{"formula": "TiNb2SiGe5", "sg": "C2", "xc": "optB88-vdW", "remark": "doubtful: it includes the strain energy of another functional's geometry", "E_mix (ref. TiNb2Ge6 and TiNb2Si6, both C222) [meV per atom]": 12.93}